rev-vdW-DF2//r2SCAN+rVV10 gives the reaction RuO4 → RuO3* + O* at a full inhibitor layer of butanal (bound by butanal → C4H7O* + ½ H2; 3.8 per nm²) on clean Ru(0001) surface (lateral cell area: 1.57 nm²) (remark: not checked against measurements; the inhibitors move aside, over an unknown barrier; the top may be a constrained point on the way into the layer) a transition-state level, with the zero of energy at the separated reactants of -0.26 eV and a transition-state destabilization by the inhibitor (positive if raised), inhibited minus uninhibited surface at their respective best sites of 4.28 eV.

RPBE//rev-vdW-DF2 gives the reaction AlH(CH3)2Cl* + Rh(PF3)2* → Rh(CH3)(PF3)2* + AlH(CH3)Cl* on Al/Rh-terminated RhAl(110) (remark: this method puts whole depositions too far uphill; a bond is so stretched that an adsorbate may be little more than its pieces) an energy change of the surface reaction, each species adsorbed on its own of 0.37 eV.

rev-vdW-DF2 on r2SCAN+rVV10 geometries predicts that one HF molecule in organosilicate glass (SiCOH) with CH3/Si = 1 (Si₂₂C₂₂O₃₃H₆₆ model) (diffusion bottleneck in a single cell, its center 1.32 Å from the closest atom of the guest-free glass, closest contact d(H–O) = 1.54 Å) (remark: not checked against measurements; the glass is a bond-switching model; a lower path may be missing) has an activation energy for permeation, from the gas phase to the top of the easiest path through the glass of -0.04 eV and an energy barrier for diffusion along the easiest path through the glass (highest point minus lowest-energy site) of 0.45 eV.

PBEsol ΔSCF on r2SCAN+rVV10 geometries predicts that a C atom (bonded to 3 H and C; C-C 1.50 Å) of intact adsorbed acetylacetone (enol) on bare C54-TiSi2(001) (coverage 0.64 per nm²) (remark: not checked against measurements; the thin slab distorts; the surface is metastable, as it has a lower form; the hole is probably overscreened in this small cell; a charge-transfer final state, so the main line may lie higher) has a core-level C 1s binding-energy shift (relative to C bonded to 3 H and C in gaseous Hacac, 1.50 Å from its heavy neighbour, after adding the adsorbate-free surface's work function) of -1.36 eV.

ωB97M-V//ωB97X-D3(BJ) predicts that the homogeneous gas reaction VOCl₃ + SiH₄ → V(SiH₃)(OH)Cl₃ (addition route) (remark: not checked against measurements; a species has a lower, rearranged form) has an enthalpy change of the reaction at 298 K of 67.8 kJ/mol, a ΔG_rxn (100 °C, 1 bar) of 110.0 kJ/mol, a ΔG_rxn (200 °C, 1 bar) of 121.7 kJ/mol, a ΔG_rxn (300 °C, 1 bar) of 133.1 kJ/mol and a ΔG_rxn (400 °C, 1 bar) of 144.4 kJ/mol.

HSE06-D3(BJ)//r2SCAN+rVV10 predicts that the reaction InCH3(g) → InCH3* (adsorption of a growth species) on clean Si(001)-(2×1) (2.36 nm² slab cell) (remark: not checked against measurements) has an adsorption energy E_ads (negative if bound) of -2.30 eV.

LAK on r2SCAN geometries gives an O atom (bonded to 1 In and 2 Ga; 2.96 Å from the defect) at an O vacancy (charge +2; the missing O was bonded to 2 In and 1 Ga; nearest metals In at 2.2 Å, In at 2.2 Å, Ga at 2.3 Å, Ga at 3.5 Å and Ga at 3.5 Å) in a-InGaO (In:Ga = 1:1) (remark: such values missed their lab check; a learned potential made the glass) a ¹⁷O NMR quadrupolar coupling parameter C_Q of 5.81 MHz.

harmonic transition-state theory on optB88-vdW//rev-vdW-DF2 predicts that the elementary step cyclo[CCH(O)CH₂CH₂CCHCH₂CH₂]* → cyclo[CCH(O)CH₂CH₂CCHCH₂CH]* + H* on the Rh(111) surface (remark: the same calculation in rev-vdW-DF2 missed its lab check on barriers) has a log10 of the forward rate constant in s⁻¹ at 200 °C of 10.4, a log10 of the forward rate constant in s⁻¹ at 300 °C of 10.9, a log10 of the forward rate constant in s⁻¹ at 400 °C of 11.3 and a log10 of the backward rate constant in site⁻¹ s⁻¹ at 300 °C and unit coverages of 6.9.

scalar-relativistic ωB97M-V gives an isolated pair of neutral Mo and Sb atoms (lowest electronic state found, head-on collision, by centre-of-mass energy) (remark: not checked against measurements) an internuclear separation at closest approach for E = 1 eV of 2.042 Å, an internuclear separation at closest approach for E = 3 eV of 1.941 Å, an internuclear separation at closest approach for E = 10 eV of 1.758 Å, an internuclear separation at closest approach for E = 30 eV of 1.527 Å, an internuclear separation at closest approach for E = 100 eV of 1.224 Å and an internuclear separation at closest approach for E = 300 eV of 0.954 Å.

RPBE//rev-vdW-DF2 predicts that decomposition of surface-bound SiCl₂CH₃ to SiClCH₃* and Cl* on Ru/Si-terminated CsCl-type RuSi (110) has an Ea from the adsorbed reactant of 0.78 eV.

ωB97M-V/SMD//B3LYP-D4 predicts that the first transition state in the aqueous cleavage of the Si-N bond of Si(NH2)3-NHSi(CH3)3 (a cluster model of SiCN) by HF (3 further explicit waters, etchant at 1 mol/L, associative path; at this point: Si-F forms) has a Si-N Wiberg bond order (bond to the leaving group) of 0.77, an intrinsic atomic orbital (IAO) charge on the Si center of 1.74 e, an IAO charge on the leaving N of -1.18 e and a Wiberg bond order of the Si–F bond being formed of 0.19.

RPBE gives S substituting for Sc at the coincidence interface of Al3Sc(111) with Si-terminated 3C-SiC(111) (A = 1.16 nm² per solute, coincidence lattice of 4:13 surface meshes, azimuthal rotation 13.9°, SiC strained by 4.1% and 4.1%) (remark: the same calculation in r2SCAN missed its lab check; an idealized interface, with no sites tried inside the SiC; the conductor would break within itself first) a Rice-Wang change in work of separation per solute atom, solute on the Al₃Sc fracture surface (negative if embrittling) of 0.20 eV.